α-quartz SiO2(10-10) covered with vicinal silanols at a density of 7.6 nm⁻², band of the O-H stretch of weakly hydrogen-bonded OH bonded to Si (one mode per cell) at the reacting site before the step O-H* + SiMe3(NMe2) → O-SiMe3* + HNMe2, cell area 1.3 nm² by r2SCAN+rVV10 (remark: such values missed their lab check in r2SCAN+rVV10; rough for a hydrogen-bonded group) -> anharmonic wavenumber (Morse estimate) 3426 cm-1